Task: estimate the HSE06 ΔSCF on r²SCAN geometries result for a Ge_N center in wurtzite gallium mononitride [No. 186] (charge -1, atom: Ga with 3 N at 1.96 Å and 1 Ge at 2.21 Å, 2.2 Å from the defect) (remark: such values missed their lab check, which had only other elements).
Answer: Ga 2p XPS chemical shift relative to the defect-free host -0.99 eV

Q: What does binary-encounter-Bethe (BEB) theory on Hartree-Fock orbitals with an ωB97M-V threshold give for gaseous TiCl3(OEt) (name: trichloro(ethoxo)titanium) (remark: not checked against measurements; Hartree-Fock's electronic state may differ from DFT's)?
A: The total electron-impact ionization cross section at 100 eV is 17.7 Å², the total electron-impact ionization cross section at 200 eV is 14.2 Å², the total electron-impact ionization cross section at 500 eV is 8.40 Å² and the total electron-impact ionization cross section at 1000 eV is 5.11 Å².

Q: What does rev-vdW-DF2//r²SCAN+rVV10 give for the reaction O-H* + O-SiH(NMe2)2* → (O)2SiH(NMe2)* + HNMe2 (later ligand exchange; following O-H* + SiH(NMe2)3 → O-SiH(NMe2)2* + HNMe2; the grafted Si is bonded to one O of the surface) on amorphous SiO2 with 4.1 OH/nm² (slab model with a 1.45 nm² lateral cell) (remark: not checked against measurements; one patch of a glass that a learned potential made)?
A: The reaction energy ΔEr to the isolated products is 0.31 eV, the reaction energy, final state = products on the surface before desorption is -0.06 eV and the desorption energy E_des (gaseous product) is 0.37 eV.

Task: estimate the r²SCAN result for the bcc Mo(110) / 3 atomic planes of Ta-terminated rock-salt TaN(111) / CsCl-type NiAl(110) junction (layers named in order from the bottom, domain matching 6:5:4 in surface cells, strain within 3.6%, close-packed rows offset in azimuth by 19° then 25° relative to the preceding layer) (remark: this method missed its lab check; an idealized interface).
Answer: work of adhesion (W_adh) of the TaN interlayer to the lower Mo 5.06 J/m2 and work of adhesion of the top NiAl on TaN 4.00 J/m2

Task: estimate the HSE06-D3//r²SCAN+rVV10 result for AlMe3 adsorbed on bare wurtzite ZnO(10-10) (coverage 0.75 per nm², reacted: split into AlC2H6 (on O and Zn) and CH3 (on Zn), 1 Al-C bond opened) (remark: not checked against measurements; counts from the monomer, though the vapour can be largely dimers; other products may be lower).
Answer: ΔE_ads, reactive, from the gas phase (exothermic < 0) -2.83 eV

Q: What does r²SCAN give for a Ga atom (bonded to 4 O; 2.44 Å from the defect) at an O vacancy holding two H (charge +2; as one H on metal and a hydroxyl; the missing O was bonded to 2 In and 1 Ga; nearest metals Ga at 1.7 Å, In at 2.0 Å, In at 2.4 Å, Ga at 3.3 Å and Zn at 3.8 Å) in low-density a-InGaZnO4 model with ρ = 4.75 g·cm⁻³ (remark: not checked against measurements; a learned potential made the glass; without the cell's charged background, about 0.2 eV higher per unit of positive charge; with the core hole its sign may differ)?
A: The initial-state gallium 1s core-electron binding energy minus its mean value in the film without defects is 0.42 eV and the Ga 1s binding energy shift in the initial-state approximation, relative to the same atom without the defect is 0.55 eV.

Q: What does transition-state theory on r²SCAN+rVV10 give for the reaction [C2H3O2]* + MoCl5 → Cl* + [C2H3O2]MoCl4* at a full inhibitor layer of acetic acid (bound by AcOH + OH* → C2H3O2* + H2O; 5.6 per nm²) on Cu native-oxide surrogate, Cu2O(100) with 5.6 bridging OH per square nanometer (surface cell area 1.43 nm², p = 10 Pa) (remark: not checked against measurements; from a constrained structure, not a true saddle; its electronic state is in doubt; the product can fall back, so it assumes a further step that takes 1 s; the top may be a constrained point on the way into the layer; with estimated vibrations)?
A: The log10 of the net turnover frequency in s⁻¹ at 250 °C, neglecting competing reactions is 0.2, the log10 of the net turnover frequency in s⁻¹ at 400 °C, neglecting competing reactions is -2.8 and the log10 of the net turnover frequency in s⁻¹ at 550 °C, neglecting competing reactions is -4.7.

Q: What does ωB97M-V/SMD//B3LYP-D4 give for the fourth transition state in the aqueous cleavage of the Si-N bond of Si(OH)3-NH2 (a cluster model of silicon nitride) by F⁻ (1 further explicit water, etchant at 1 mol/L, associative path; at this point: Si-N breaks)?
A: The Wiberg bond index of the Si–N bond to the leaving group is 0.22, the central Si atomic charge (IAO) is 1.87 e and the IAO atomic charge on the departing N atom is -0.81 e.

Task: estimate the PBE0-D3(BJ)//ωB97X-D3(BJ) result for the reaction GeCl(NH2)(g) + e⁻ → Ge(NH2)(g) + Cl⁻(g) (remark: not checked against measurements).
Answer: thermochemical threshold at 0 K 0.65 eV

Task: estimate the rev-vdW-DF2 result for c-CCCHCHCH/Mo(110).
Answer: Bader charge on the adsorbate (net) -1.33 e, work function change upon adsorption at one adsorbate per 1.12 nm² -0.50 eV and highest harmonic vibrational frequency of the adsorbate 3133 1/cm

Task: estimate the ωB97M-V//ωB97X-D3(BJ) result for the reaction GeHBr3(g) + e⁻ → GeHBr2(g) + Br⁻(g) (remark: not checked against measurements).
Answer: thermochemical threshold at 0 K -0.04 eV

Task: estimate the HSE06 (relaxed in HSE06) result for interstitial O in amorphous In-Zn-O with an In/Zn atomic ratio of 1/1 (at a site where it rests at charge 0 as a peroxide ion, with O bonded to In at 2.19 Å, In at 2.23 Å, In at 2.30 Å, and O bonded to Zn at 1.99 Å, In at 2.27 Å, Fermi level at the conduction band minimum, against ½O2) (remark: a learned potential made the glass; not checked against measurements, and a related check on crystals missed; one site in one model; includes a lasting rearrangement of the glass).
Answer: formation energy at charge -1 0.57 eV